Calculated properties

Within PBEsol, a single ruthenium adatom at a close-packed step of Nb(110) (remark: the adatom is metastable, as it's lower once it enters or rearranges the surface) is found to have a shortest distance to an Nb atom at the bottom of the step of 2.37 Å, a net Bader charge at the bottom of the step of -0.96 e and a magnitude of the Hirshfeld spin moment at the step's foot of 0.00 μ_B.